First-principles data

With HSE06@PBE, we obtain for GeSi$_5$ (I-4m2, no. 119) (-0.75% biaxial strain in the (001) plane) a calculated E$_g$ of 1.07 eV.